Calculated properties

crystal	symmetry	system	method	remark	result	experimental value
CuSbSe	Pmn2_1	-	r2SCAN meta-GGA	-	shear modulus 22 GPa; Young's modulus 60 GPa	-
ordered InGeSiAs0.25P0.75	Cm	-	r2SCAN+rVV10	-	bulk modulus 74 GPa	-
Pb8S11	C2	temperature: 300, bands: hse06, carriers: holes, doping: 19	derived from HSE06 and from r2SCAN's bands fitted to HSE06's (with spin-orbit coupling)	-	computed band gap with spin-orbit coupling 0.74 eV	-
Ge2SbAsSe2	P3m1	-	r2SCAN meta-GGA	-	bulk modulus 27 GPa	-
InN	Pnma	-	r2SCAN meta-GGA	-	computed least direct gap 0.09 eV	InN (wurtzite, P63mc): band gap = 0.7 eV (298 K, approximate)
Zr2O3	P4_2/nmc	-	r2SCAN with the coupling to phonons	-	Sommerfeld coefficient γ in r2SCAN 2.84 mJ/(mol K²)	-
ZnCoCr4O8	F-43m	-	r2SCAN+U	the magnetic order is undecided	largest atomic moment 2.49 μB; magnetisation 0.00 T; lead of parallel spins over the best other order -37 meV per magnetic atom	-
TlAgTi2V2O10	Pna21	-	r2SCAN+U	-	magnetic moment 0.00 μB per atom	-
Ba2SrLaZr2Ti2N8	P4mm	-	r2SCAN+rVV10	-	density 5.74 g/cm³; cohesive energy 6.02 eV/atom; states at Fermi level 0.282 per eV per atom	-
Zn3Ga3N5	P2/m	-	HSE06 hybrid DFT	-	computed band gap 1.13 eV	-
Li2IrAs	F-43m	-	r2SCAN meta-GGA	-	computed band gap 0.00 eV	-
PbCO3	P3_221	-	HSE06 hybrid DFT	-	computed least direct gap 4.97 eV	PbCO3 (Pnma): band gap = 4.4 eV
Cu3TeSe2(031)	Imm2	-	DFT (PBEsol)	perhaps lowered by a distortion	surface energy 0.30 J/m²	-
Zn3MoN4	P-43m	temperature: 300, mass of: Mo, mass: 183.8	Boltzmann equation in PET-MAD, on a structure that the potential relaxed and DFT didn't, with Mo's mass set to 183.8	-	share of the lattice thermal conductivity that is tunnelling between modes at 300 K by the Boltzmann equation in a learned potential, with one element's mass changed 0.77 %; share of the heat-carrying phonons' scattering that is by four-phonon collisions at 300 K by the Boltzmann equation in a learned potential, with one element's mass changed 8.3 %; free path beyond which half of the heat is carried at 300 K by the Boltzmann equation in a learned potential, with one element's mass changed 168.8 nm; lattice thermal conductivity along a at 300 K by the Boltzmann equation in a learned potential, with one element's mass changed 49.40 W/(m K); lattice thermal conductivity along b at 300 K by the Boltzmann equation in a learned potential, with one element's mass changed 49.40 W/(m K); lattice thermal conductivity along c at 300 K by the Boltzmann equation in a learned potential, with one element's mass changed 49.40 W/(m K)	-
BaPbLa2Ga2O8	P21	-	HSE06 hybrid DFT	-	computed least direct gap 5.07 eV; computed band gap with spin-orbit coupling 4.60 eV	-
Li2Te	P6_3/mmc	-	r2SCAN+rVV10	-	bulk modulus 27 GPa	-
LiYSi	P6_3/mmc	-	DFT (PBEsol)	-	formation energy -0.57 eV per atom	-
ordered PdTe0.5S0.5	P-4m2	-	r2SCAN meta-GGA	-	density 6.71 g/cm³; energy above competing phases 99 meV/atom; states at Fermi level 0.15 per eV per atom	-
MnInAlS4	I-4	-	r2SCAN, with HSE06's ε∞	-	highest vibration at Γ, with the longitudinal shift 464 cm⁻¹; largest principal refractive index 2.22	-
BiMnHfO5	Pbam	temperature: 300	Boltzmann equation in PET-OMat, on a structure that the potential relaxed and DFT didn't	-	share of the lattice thermal conductivity that is tunnelling between modes at 300 K by the Boltzmann equation in a learned potential 44.50 %; share of the heat-carrying phonons' scattering that is by four-phonon collisions at 300 K by the Boltzmann equation in a learned potential 15.5 %; free path beyond which half of the heat is carried at 300 K by the Boltzmann equation in a learned potential 1.6 nm; lattice thermal conductivity along a at 300 K by the Boltzmann equation in a learned potential 1.10 W/(m K); lattice thermal conductivity along b at 300 K by the Boltzmann equation in a learned potential 1.35 W/(m K); lattice thermal conductivity along c at 300 K by the Boltzmann equation in a learned potential 1.36 W/(m K)	-
K2F	P-3m1	-	r2SCAN meta-GGA	-	shear modulus 4 GPa; Young's modulus 10 GPa	-
CsCuScTe3	Cmcm	-	r2SCAN, from the optical spectrum	-	plasma energy of the free electrons 2.25 eV	-
ordered InSe0.5S0.5	P2_12_12_1	-	r2SCAN+rVV10	-	change of the mean refractive index with pressure 194.67 10⁻³ per GPa; largest stress-optic coefficient 138.4 per TPa; largest acousto-optic figure of merit for longitudinal sound 1191.9 10⁻¹⁵ s³/kg; largest Brillouin figure n⁷p²/ρv 7582.9 10⁻⁹ m² s/kg	-
c-BAs	-	-	r2SCAN with the gap of HSE06, with independent particles	-	film's extinction coefficient k at 193 nm 2.79; film's refractive index n at 193 nm 4.91	-
Au3InO6	C2/m	-	AMSET without the carriers' screening of phonons (r2SCAN's bands fitted to HSE06's, with spin-orbit coupling)	-	share of polar phonons in the pure crystal's scattering of electrons at 900 K 90 %; ratio of the best axis's peak power factor with electrons at 900 K by AMSET to the worst axis's at that doping 29.4; peak power factor with electrons at 900 K by AMSET along the best axis 14.6 μW/(cm K²); conductivity with 10¹⁹ electrons per cm³ at 900 K by AMSET 7 S/cm; mobility with 10¹⁹ electrons per cm³ at 900 K by AMSET 5 cm²/(V s)	-
Ho13Cr5Sb6O42	C2/m	-	r2SCAN+U	4f moments left out; the magnetic order is undecided	magnetic moment 0.23 μB per atom	-
ScGaS3	P6_1	-	r2SCAN, at 300 K with vibrations	-	volume at 300 K with vibrations by r2SCAN 24.07 Å³ per atom	-
TlCu3O2	C2/m	-	r2SCAN+U	-	volume 16.1 Å³ per atom	-
Ba2Gd2O5	P4mm	-	HSE06, on the structure from r2SCAN	-	electronic permittivity in HSE06 3.71	-
Li3In2AlTe6	I-42d	-	r2SCAN meta-GGA	-	bulk modulus 27 GPa	-
TaOBr3	C2/m	-	DD-RSH-CAM with spin-orbit coupling	-	computed band gap 4.43 eV	-
CsCdIBr2(201)	P4/mmm	-	r2SCAN meta-GGA	-	surface energy 0.19 J/m²	-